| crystal | symmetry | case | functional | remark | maximum binding energy among the configurations examined (attraction positive) [eV] |
|---|---|---|---|---|---|
| cubic aluminium | Fm-3m | interstitial nitrogen paired with off-centre substitutional sulfur on the aluminum site, 108 atoms in the defect-free supercell | DFT-r2SCAN | not checked against measurements; may include binding to the vacancy beside S | 0.475 |